Computed values

1. α-aluminium oxide in R-3c, #167, C-Cu pair (C$_{O}$–Cu$_{i}$), charge +1, spin 1, about C1 symmetry, nucleus: O with 4 Al at 1.84 to 2.03 Å, 2.58 Å from the atom with the most spin: DFT-HSE06 isotropic ¹⁷O hyperfine coupling a -16.2 MHz, axial ¹⁷O hyperfine coupling b (A∥ = a + 2b) -4.36 MHz, quadrupole coupling eQVzz/h of ¹⁷O 2.44 MHz, field-gradient asymmetry η 0.42, net spin on the atom (in its Voronoi cell) 0.051 electrons, net s spin on the atom (in its PAW sphere) 0.004 electrons
2. monoclinic hafnium dioxide, La-Cu pair (La$_{Hf}$–Cu$_{i}$), charge -1, spin 1/2, about C1 symmetry, nucleus: O with 1 Cu at 1.94 Å, 2 Hf at 2.09 to 2.10 Å and 1 La at 2.42 Å, 1.94 Å from the atom with the most spin: r2SCAN on HSE06 geometries (remark: this charge is never the stable one; in a test radical the isotropic part was over 25% off the all-electron value) isotropic ¹⁷O hyperfine coupling a -33.4 MHz, axial ¹⁷O hyperfine coupling b (A∥ = a + 2b) -13.7 MHz